Computed values

Calculations on the band of the C-C stretch of CH3 bonded to C (mixed with the rock of CH3 bonded to C; skeletal bend at C bonded to three C and N; the highest in wavenumber of 4 such; 2 modes per cell) at the reacting site before the step O-SiH2(NHtBu)* + H2O → O-SiH2(OH)* + tBuNH2 (earlier: SiH2(NHtBu)2 binds at O-H and loses NHtBu as tBuNH2) on a-InGaZnO₄ with 6.9 surface OH sites per nm² (lateral cell size 1.2 nm²) with PBEsol (remark: one small patch, and a learned potential made the glass) yield an average length of the bonds undergoing the stretching vibration of 1.528 angstrom.